Calculated properties

| compound | symmetry | method | remark | result | expt. |
|---|---|---|---|---|---|
| ordered ZnGe0.5Si0.5P2 | I-4 | r2SCAN | - | r2SCAN phonon thermal conductivity in the a direction at room temperature from Boltzmann transport theory 31.36 W/m-K; r2SCAN lattice thermal conductivity κ_L in the b direction at room temperature from the phonon Boltzmann equation 31.36 W/m-K; lattice contribution to the c-axis thermal conductivity at room temperature from Boltzmann transport theory at the r2SCAN level 29.34 W/m-K; Λ_50 at room temperature (phonon BTE, r2SCAN) 641.2 nm; lattice contribution to the thermal conductivity at room temperature (directional average, single isotope per element, r2SCAN + BTE) 31.93 W/m-K; four-phonon scattering fraction for heat-carrying modes at room temperature from the Boltzmann transport equation with r2SCAN 6.0 % | - |
| CuGa2AsSe2 | I-4m2 | r2SCAN+rVV10 | - | r2SCAN phonon thermal conductivity in the a direction at room temperature from Boltzmann transport theory 11.77 W/m-K; r2SCAN lattice thermal conductivity κ_L in the b direction at room temperature from the phonon Boltzmann equation 11.77 W/m-K; lattice contribution to the c-axis thermal conductivity at room temperature from Boltzmann transport theory at the r2SCAN level 8.12 W/m-K; Λ_50 at room temperature (phonon BTE, r2SCAN) 127.0 nm; lattice contribution to the thermal conductivity at room temperature (directional average, single isotope per element, r2SCAN + BTE) 10.70 W/m-K; four-phonon scattering fraction for heat-carrying modes at room temperature from the Boltzmann transport equation with r2SCAN 13.5 % | - |
| SrCaPb | Pnma | r2SCAN | - | r2SCAN phonon thermal conductivity in the a direction at room temperature from Boltzmann transport theory 1.33 W/m-K; r2SCAN lattice thermal conductivity κ_L in the b direction at room temperature from the phonon Boltzmann equation 1.54 W/m-K; lattice contribution to the c-axis thermal conductivity at room temperature from Boltzmann transport theory at the r2SCAN level 1.34 W/m-K; Λ_50 at room temperature (phonon BTE, r2SCAN) 22.1 nm; lattice contribution to the thermal conductivity at room temperature (directional average, single isotope per element, r2SCAN + BTE) 1.41 W/m-K; four-phonon scattering fraction for heat-carrying modes at room temperature from the Boltzmann transport equation with r2SCAN 11.0 % | - |
| Cu2CdGeTeS3 | Cm | r2SCAN | - | r2SCAN phonon thermal conductivity in the a direction at room temperature from Boltzmann transport theory 3.72 W/m-K; r2SCAN lattice thermal conductivity κ_L in the b direction at room temperature from the phonon Boltzmann equation 3.65 W/m-K; lattice contribution to the c-axis thermal conductivity at room temperature from Boltzmann transport theory at the r2SCAN level 3.31 W/m-K; Λ_50 at room temperature (phonon BTE, r2SCAN) 130.4 nm; lattice contribution to the thermal conductivity at room temperature (directional average, single isotope per element, r2SCAN + BTE) 3.56 W/m-K; four-phonon scattering fraction for heat-carrying modes at room temperature from the Boltzmann transport equation with r2SCAN 15.2 % | - |
| CuAu-type copper gallium selenide | - | r2SCAN | - | r2SCAN phonon thermal conductivity in the a direction at room temperature from Boltzmann transport theory 10.20 W/m-K; r2SCAN lattice thermal conductivity κ_L in the b direction at room temperature from the phonon Boltzmann equation 10.20 W/m-K; lattice contribution to the c-axis thermal conductivity at room temperature from Boltzmann transport theory at the r2SCAN level 7.79 W/m-K; Λ_50 at room temperature (phonon BTE, r2SCAN) 154.2 nm; lattice contribution to the thermal conductivity at room temperature (directional average, single isotope per element, r2SCAN + BTE) 9.53 W/m-K; four-phonon scattering fraction for heat-carrying modes at room temperature from the Boltzmann transport equation with r2SCAN 13.6 % | - |
| Tb2Hf2O5Se2 | I4/mmm | r2SCAN | - | r2SCAN phonon thermal conductivity in the a direction at room temperature from Boltzmann transport theory 6.70 W/m-K; r2SCAN lattice thermal conductivity κ_L in the b direction at room temperature from the phonon Boltzmann equation 6.70 W/m-K; lattice contribution to the c-axis thermal conductivity at room temperature from Boltzmann transport theory at the r2SCAN level 2.73 W/m-K; Λ_50 at room temperature (phonon BTE, r2SCAN) 33.6 nm; lattice contribution to the thermal conductivity at room temperature (directional average, single isotope per element, r2SCAN + BTE) 5.41 W/m-K; four-phonon scattering fraction for heat-carrying modes at room temperature from the Boltzmann transport equation with r2SCAN 8.2 % | - |
| CsLaZnTe3 | Cmcm | r2SCAN+rVV10 | - | r2SCAN phonon thermal conductivity in the a direction at room temperature from Boltzmann transport theory 1.40 W/m-K; r2SCAN lattice thermal conductivity κ_L in the b direction at room temperature from the phonon Boltzmann equation 0.39 W/m-K; lattice contribution to the c-axis thermal conductivity at room temperature from Boltzmann transport theory at the r2SCAN level 0.80 W/m-K; Λ_50 at room temperature (phonon BTE, r2SCAN) 11.5 nm; lattice contribution to the thermal conductivity at room temperature (directional average, single isotope per element, r2SCAN + BTE) 0.87 W/m-K; four-phonon scattering fraction for heat-carrying modes at room temperature from the Boltzmann transport equation with r2SCAN 12.7 % | - |
| K2PtSe2 | Immm | r2SCAN+rVV10 | - | r2SCAN phonon thermal conductivity in the a direction at room temperature from Boltzmann transport theory 6.17 W/m-K; r2SCAN lattice thermal conductivity κ_L in the b direction at room temperature from the phonon Boltzmann equation 1.68 W/m-K; lattice contribution to the c-axis thermal conductivity at room temperature from Boltzmann transport theory at the r2SCAN level 1.73 W/m-K; Λ_50 at room temperature (phonon BTE, r2SCAN) 25.6 nm; lattice contribution to the thermal conductivity at room temperature (directional average, single isotope per element, r2SCAN + BTE) 3.22 W/m-K; four-phonon scattering fraction for heat-carrying modes at room temperature from the Boltzmann transport equation with r2SCAN 10.4 % | - |
| Sr4SiP4 | P-43n | r2SCAN+rVV10 | - | r2SCAN phonon thermal conductivity in the a direction at room temperature from Boltzmann transport theory 4.19 W/m-K; r2SCAN lattice thermal conductivity κ_L in the b direction at room temperature from the phonon Boltzmann equation 4.19 W/m-K; lattice contribution to the c-axis thermal conductivity at room temperature from Boltzmann transport theory at the r2SCAN level 4.19 W/m-K; Λ_50 at room temperature (phonon BTE, r2SCAN) 165.5 nm; lattice contribution to the thermal conductivity at room temperature (directional average, single isotope per element, r2SCAN + BTE) 4.19 W/m-K; four-phonon scattering fraction for heat-carrying modes at room temperature from the Boltzmann transport equation with r2SCAN 3.2 % | - |
| ordered CdSe0.75S0.25 | Pmn2_1 | r2SCAN+rVV10 | - | r2SCAN phonon thermal conductivity in the a direction at room temperature from Boltzmann transport theory 4.41 W/m-K; r2SCAN lattice thermal conductivity κ_L in the b direction at room temperature from the phonon Boltzmann equation 4.63 W/m-K; lattice contribution to the c-axis thermal conductivity at room temperature from Boltzmann transport theory at the r2SCAN level 4.96 W/m-K; Λ_50 at room temperature (phonon BTE, r2SCAN) 152.2 nm; lattice contribution to the thermal conductivity at room temperature (directional average, single isotope per element, r2SCAN + BTE) 4.74 W/m-K; four-phonon scattering fraction for heat-carrying modes at room temperature from the Boltzmann transport equation with r2SCAN 40.0 % | - |
| Te4O9 | R-3 | r2SCAN+rVV10 | - | r2SCAN phonon thermal conductivity in the a direction at room temperature from Boltzmann transport theory 3.62 W/m-K; r2SCAN lattice thermal conductivity κ_L in the b direction at room temperature from the phonon Boltzmann equation 3.62 W/m-K; lattice contribution to the c-axis thermal conductivity at room temperature from Boltzmann transport theory at the r2SCAN level 1.30 W/m-K; Λ_50 at room temperature (phonon BTE, r2SCAN) 37.5 nm; lattice contribution to the thermal conductivity at room temperature (directional average, single isotope per element, r2SCAN + BTE) 2.86 W/m-K; four-phonon scattering fraction for heat-carrying modes at room temperature from the Boltzmann transport equation with r2SCAN 10.0 % | - |
| Zn4Se3S | R3m | r2SCAN+rVV10 | - | r2SCAN phonon thermal conductivity in the a direction at room temperature from Boltzmann transport theory 16.67 W/m-K; r2SCAN lattice thermal conductivity κ_L in the b direction at room temperature from the phonon Boltzmann equation 16.67 W/m-K; lattice contribution to the c-axis thermal conductivity at room temperature from Boltzmann transport theory at the r2SCAN level 14.90 W/m-K; Λ_50 at room temperature (phonon BTE, r2SCAN) 237.8 nm; lattice contribution to the thermal conductivity at room temperature (directional average, single isotope per element, r2SCAN + BTE) 16.75 W/m-K; four-phonon scattering fraction for heat-carrying modes at room temperature from the Boltzmann transport equation with r2SCAN 17.0 % | - |
| Mn3GaVSe8 | R3m | r2SCAN | without scattering by electrons or spins; metallic, and in good metals electrons carry most of the heat; the lattice part leaves out scattering by electrons, so may be too high | r2SCAN phonon thermal conductivity in the a direction at room temperature from Boltzmann transport theory 1.87 W/m-K; r2SCAN lattice thermal conductivity κ_L in the b direction at room temperature from the phonon Boltzmann equation 1.87 W/m-K; lattice contribution to the c-axis thermal conductivity at room temperature from Boltzmann transport theory at the r2SCAN level 1.83 W/m-K; lattice contribution to the thermal conductivity at room temperature (directional average, single isotope per element, r2SCAN + BTE) 1.86 W/m-K; largest principal value of the r2SCAN BTE lattice thermal conductivity tensor at room temperature 1.87 W/m-K | - |
| monoclinic Cu2GeS3 | Cc | r2SCAN | - | r2SCAN phonon thermal conductivity in the a direction at room temperature from Boltzmann transport theory 6.18 W/m-K; r2SCAN lattice thermal conductivity κ_L in the b direction at room temperature from the phonon Boltzmann equation 5.95 W/m-K; lattice contribution to the c-axis thermal conductivity at room temperature from Boltzmann transport theory at the r2SCAN level 6.14 W/m-K; Λ_50 at room temperature (phonon BTE, r2SCAN) 136.5 nm; lattice contribution to the thermal conductivity at room temperature (directional average, single isotope per element, r2SCAN + BTE) 6.05 W/m-K; four-phonon scattering fraction for heat-carrying modes at room temperature from the Boltzmann transport equation with r2SCAN 13.0 % | thermal conductivity = 1.2 W/(m K) (polycrystal, 298 K) |
| Ba2SnSe3F2 | Pnma | r2SCAN | - | r2SCAN phonon thermal conductivity in the a direction at room temperature from Boltzmann transport theory 1.99 W/m-K; r2SCAN lattice thermal conductivity κ_L in the b direction at room temperature from the phonon Boltzmann equation 1.57 W/m-K; lattice contribution to the c-axis thermal conductivity at room temperature from Boltzmann transport theory at the r2SCAN level 1.37 W/m-K; Λ_50 at room temperature (phonon BTE, r2SCAN) 22.0 nm; lattice contribution to the thermal conductivity at room temperature (directional average, single isotope per element, r2SCAN + BTE) 1.67 W/m-K; four-phonon scattering fraction for heat-carrying modes at room temperature from the Boltzmann transport equation with r2SCAN 6.4 % | - |
| CuPt-ordered Ga2AsP | R3m | r2SCAN | - | r2SCAN phonon thermal conductivity in the a direction at room temperature from Boltzmann transport theory 43.44 W/m-K; r2SCAN lattice thermal conductivity κ_L in the b direction at room temperature from the phonon Boltzmann equation 43.44 W/m-K; lattice contribution to the c-axis thermal conductivity at room temperature from Boltzmann transport theory at the r2SCAN level 39.32 W/m-K; Λ_50 at room temperature (phonon BTE, r2SCAN) 343.2 nm; lattice contribution to the thermal conductivity at room temperature (directional average, single isotope per element, r2SCAN + BTE) 43.27 W/m-K; four-phonon scattering fraction for heat-carrying modes at room temperature from the Boltzmann transport equation with r2SCAN 8.0 % | GaP0.5As0.5 (alloy, F-43m): thermal conductivity = 0.14 W/(cm K) (polycrystal, 273 K, Te-, Se- or Si-doped, n = 2-4e18 cm-3) |